Simulation summary

Calculations on Lu2PtAl3 (R-3m) with HSEsol yield a density of states within about 0.2 eV of the Fermi level of 0.487 states/eV per atom. With HISS, we obtain for LaScInN3 (P2/m) a calculated smallest direct gap of 2.156 eV.